Computed values

According to PBE, Y2ScInN4 (space group I-4m2) (+4.5% biaxial strain in the (001) plane, other dimensions held) (remark: doubtful) has a mean clamped-ion dielectric constant of 10.43. According to LAK, Ni₃GeSi (space group Cmcm) (remark: doubtful: it includes the strain energy of another functional's geometry) has a ΔE_f of -0.18 eV per atom. According to PBEsol, MgCdNF (space group P3m1) has a density ρ of 4.608 g/cc, a mean distance to the closest neighbouring atom of 2.046 Å, a unit-cell edge length a of 3.510 Å, a length of lattice vector c of 5.735 Å and an avg. 1NN shell distance (Cd site) of 2.061 Å. According to r2SCAN+rVV10, SnHfS₄ (space group Cmmm) has an average DOS within approximately ±0.2 eV of the Fermi level of 0.032 states/eV per atom.